Calculated properties

formula & symmetry & functional & net spin moment μS from a spin-orbit calculation [μB per formula unit] \\
\hline
Ba2Sr6RhPt & Fm-3m & r²SCAN & 1.15 \\